Simulation summary

r2SCAN run on intermetallic Mg₄Pd₂CuAu in R3̄m finished: worst-axis resistivity scaling figure of merit ρ_0 × λ = 9.15 ×10⁻¹⁶ Ω m²
r2SCAN run on Sr3Tc2O7 in I4/mmm finished: B/G = 1.90, longitudinal sound velocity = 6.71 km s⁻¹, speed of sound (transverse waves) = 3.73 km s⁻¹, mean acoustic wave velocity = 4.16 km s⁻¹, θ_Debye = 522 K, minimum lattice thermal conductivity κ_min = 1.4 W/(m K)
r²SCAN + SOC run on rubidium yttrium manganese telluride (RbYMnTe₃) in Cmcm finished: magnetic anisotropy energy density = 0.12 MJ/m³, magnetocrystalline anisotropy (MCA) = 0.16 meV per magnetic atom
r2SCAN run on AgAlO2 in I-42d finished: calculated minimum vertical gap between the valence and conduction bands = 1.43 eV